r²SCAN run on orthorhombic Y2Ni2In [No. 71] finished: enthalpy of formation = -0.52 eV/atom
HSE run on cubic MgNbCu2 [No. 225] finished: enthalpy of formation = 0.13 eV/atom
GGA-PBEsol run on monoclinic Pb5SnSe4Te2 [No. 6] finished: enthalpy of formation = -0.35 eV/atom
r²SCAN run on Pb2HfNbO6 [P4/mmm] finished: enthalpy of formation = -2.51 eV/atom
HSE run on Ga6N4PAs [P3m1] (remark: doubtful: it includes the strain energy of another functional's geometry) finished: enthalpy of formation = -0.27 eV/atom
rev-vdW-DF2 run on monoclinic ordered MoTe1.75Se0.25 [No. 8] finished: enthalpy of formation = -0.30 eV/atom
PBE+U run on orthorhombic GdIrC2 [No. 62] finished: enthalpy of formation = 0.09 eV/atom
r²SCAN run on trigonal AuCuIn2Bi4 [No. 156] finished: enthalpy of formation = 0.05 eV/atom